First-principles data

Crystal & Symmetry & Functional & Volume [Å³ per atom] \\
\hline
FrLiHgTe2 & I-4m2 & DFT (r2SCAN) & 35.2 \\
Ca$_2$AsN$_3$ & Cmc2$_1$, #36 & DFT (r2SCAN) & 15.2 \\